Calculated properties

compound & symmetry & functional & ΔHf [eV per atom] \\
\hline
PbP2S6 & R3 & r2SCAN+rVV10 & -0.25 \\